{"formula": "Hf₄CN₂", "sg": "#119", "case": "neutral N vacancy defect (VN) (site 1 of 2), 35 atoms per supercell", "xc": "r2SCAN", "average nearest-neighbor outward relaxation at the defect site [Å]": 0.056, "largest host-atom relaxation distance [Å]": 0.075}
{"formula": "ordered Hf₀.₅Zr₀.₅O₂", "sg": "#7", "case": "neutral O vacancy defect (VO) (site 2 of 4), 24 atoms per supercell", "xc": "PBEsol", "average nearest-neighbor outward relaxation at the defect site [Å]": 0.015, "largest host-atom relaxation distance [Å]": 0.081}